With DD-r2SCAN, we obtain for a Ti-for-Hf substitution adjacent to a Si-for-Hf substitution in ferroelectric orthorhombic HfO2 (in its lowest form at each charge) (remark: the supercell may bias an open shell's anisotropy; not checked against measurements) a dE_f/dε_∥ ((001) biaxial strain, tension positive, charge state -1, EF = E_VBM) of 34 meV/% and a strain coefficient of the formation energy for uniaxial stress along [100], tension positive, charge state q = -1, EF = VBM of -68 meV/%.
Calculations on a Zn-for-Al substitution adjacent to a N-for-O substitution in α-Al2O3 in No. 167 (in its lowest form at each charge) with r2SCAN (remark: the supercell may bias an open shell's anisotropy; not checked against measurements) yield a dE_f/dε_∥ ((001) biaxial strain, tension positive, charge state -1, EF = E_VBM) of -293 meV/%, a dE_f/dε for uniaxial stress ∥ [100] (ε > 0 in tension, q = -1, EF = E_VBM, min. over orientations) of -104 meV/% and a max ∂E_form/∂ε for [100] uniaxial stress, tension positive, maximum taken over orientations, charge state q = -1, εF = VBM of -102 meV/%.